Q: What does HSE06 give for ordered Hg0.125Zn0.875S0.75Te0.25 (P3m1, #156) (biaxial ε_∥ = +2%, (0001) plane)?
A: The computed band gap is 1.0 eV.

Task: estimate the optPBE-vdW result for ordered Hg0.75Zn0.25Se0.5Te0.5 (R3m, #160) (remark: without LO-TO splitting).
Answer: top zone-centre optical mode 169 cm^-1

Q: What does PBEsol give for CaZnSn intermetallic (P63/mmc, #194) (lattice parameters set to BaZnSn values) (remark: doubtful)?
A: The 300 K lattice-scattering resistivity in the basal plane is 182.9 μΩ·cm, the phonon-induced electrical resistivity in the c direction at 300 K is 301.5 μΩ·cm, the EPC constant λ is 0.779 and the electron MFP at 300 K is 2.676 nm.

Q: What does r2SCAN give for ScZr3Al2 intermetallic (P-4m2, #115)?
A: The density is 4.807 g/cm^3, the average nearest-neighbor distance ⟨d_NN⟩ is 2.884 Å, the lattice parameter a is 4.093 Å, the lattice constant c is 7.685 Å and the average distance from the Al site to its 9 nearest neighbors is 2.941 Å.